Computed values

crystal & space group & case & method & remark & result & expt. \\
\hline
ordered ScSe$_{0.5}$Te$_{0.5}$ & R3m & - & optPBE-vdW & - & in-plane ρλ product 22.48 10⁻¹⁶ Ω m²; ρλ along the c-axis 33.85 10⁻¹⁶ Ω m² & - \\
MgPtRhSc & F$\bar{4}$3m & - & LDA & - & min. optical phonon freq. at Γ (imag. as negative) 139.9 1/cm & - \\
CaCr$_4$MnSe$_8$ & F$\bar{4}$3m & - & PBEsol & - & largest on-site spin moment 4.200 Bohr magnetons & - \\
γ-O$_2$Te & - & -3.6% [100] uniaxial strain, lateral dimensions fixed & MS0 & - & calculated E$_g$ 3.20 eV & unstrained O2Te (amorphous): optical gap 3.44 eV \\
HfTi2Ag2NiAl3 & Amm2 & - & HSE06 & - & formation energy from the elements -0.29 eV atom⁻¹ & - \\
K$_2$O & Pnma & - & PBEsol & - & min. optical phonon freq. at Γ (imag. as negative) 61.69 1/cm; mean clamped-ion dielectric constant 3.320; directionally averaged long-wavelength refractive index 1.822 & - \\
Pd$_3$Pt$_6$ScY$_2$ & C2/m & - & r2SCAN & - & average nearest-neighbor distance around Y (CN = 12) 2.883 Å; average nearest-neighbor distance around Sc (CN = 12) 2.844 Å & - \\
HfZrSc2Ga4Sb4 & I4mm & - & HSE06 & - & atomic volume 21.8 Å^3/atom & - \\
BiCaLaTe & R3m & - & PET-OMAD-S (machine-learned potential) & - & bulk modulus B 34 GPa & - \\
pyrite-type RuSe$_2$ & - & - & PBEsol & - & bulk modulus B 161 GPa & - \\
CaHgO$_2$ & R$\bar{3}$m & [11$\bar{2}$0] axis strained uniaxially by +4.5% & PET-OMAD-S (machine-learned potential) & - & atomic volume 17.4 Å^3/atom & - \\
AgHf$_3$ & P4/mmm & - & HSE12s & without LO-TO splitting & top zone-centre optical mode 150 1/cm & - \\